Compound	Space group	Functional	Density of states within about 0.4 eV of the Fermi level [states/eV per atom]
V-Co compound V₁₃Co₃	No. 123	SCAN	0.970